First-principles data

With optB88-vdW, we obtain for a sheet of TaSnS4 (space group P2/m) (1 layer) a calculated E_gap of 0.00 eV.